| formula | symmetry | functional | remark | net magnetization [μB/atom] |
|---|---|---|---|---|
| Mo2CoB2 | #127 | DFT-r2SCAN | - | 0.15 |
| AgTa2Se2S4 | C2/m | r²SCAN+rVV10 | - | 0.00 |
| weberite Na2CuFeF7 | #15 | r²SCAN+U | - | 0.00 |
| ZrCl3 (zirconium trichloride) | #193 | r²SCAN+D4 | in its own antiferromagnetic order | 0.00 |
| Ca2La3Sn3 | #193 | DFT-r2SCAN | - | 0.00 |
| Ba4AuAsI2 | P2/m | r²SCAN+rVV10 | - | 0.00 |
| Co3MnO8 | #186 | r²SCAN+U | - | 0.00 |
| Y4ZnPTe2 | #10 | r²SCAN+rVV10 | - | 0.00 |
| Sr8AgIn2 | #12 | DFT-r2SCAN | - | 0.00 |
| U2N2Te | #139 | DFT-r2SCAN | - | 0.80 |
| Cs2KU2S7 | #63 | r²SCAN+rVV10 | - | 0.08 |
| Ba6PtCu | R-3 | DFT-r2SCAN | - | 0.06 |